Calculated properties

formula & case & theory & remark & result \\
\hline
Si substituting for Co at the coincidence interface of B20 CoSi(001) with TiN(001) & antisite in place of Co, 1.9 Å away from the interface plane, areal density one antisite per 0.77 nm², 4:9 cell matching, rotation angle 0°, TiN in-plane strains of -2.4% and -2.4% & DFT (r2SCAN) & not checked against measurements; an idealized interface, with no sites tried inside the TiN; r2SCAN probably overstates its magnetism; the host has moments that may be an artifact; the interface was relaxed in a higher electronic state & segregation energy from a substitutional site in bulk CoSi (negative if bound) -1.13 eV \\
As substituting for Si at the coincidence interface of B20 CoSi(001) with two sheets of graphene & one solute atom per 0.77 nm², matched at 4:15 surface cells, rotated by 15°, graphene strained by 0.8% and -3% & RPBE+D4 & not checked against measurements; an idealized interface, with no sites tried inside the graphene; the interface was relaxed in a higher electronic state & segregation energy from a substitutional site in bulk CoSi (negative if bound) (most stable site) -1.50 eV \\
sulfur substituting for cobalt at the coincidence interface of B20-structure CoSi(001) with Ta-terminated TaN(0001) of WC type & solute on the most compressed Co site, one per 1.54 nm², 8:21 cell match, 0° rotation, TaN strain -0.5% and -1.5% & DFT (r2SCAN) & not checked against measurements; an idealized interface, with no sites tried inside the TaN; r2SCAN probably overstates its magnetism; the host has moments that may be an artifact; the interface was relaxed in a higher electronic state; the solute relaxes over 1 Å off that site & segregation energy from a substitutional site in bulk CoSi (negative if bound) -1.28 eV \\
Ti substituting for Co at the coincidence interface of B20 CoSi(001) with O-terminated α-quartz SiO2(0001) & substituting on the most open Co site, one solute atom per 1.54 nm², matched at 8:7 surface cells, rotated by 0°, SiO2 strained by 2.9% and 1.8% & DFT (r2SCAN) & not checked against measurements; an idealized interface, with no sites tried inside the SiO2; the partner has distorted; r2SCAN probably overstates its magnetism; the host has moments that may be an artifact; the interface was relaxed in a higher electronic state & segregation energy from a substitutional site in bulk CoSi (negative if bound) -2.47 eV \\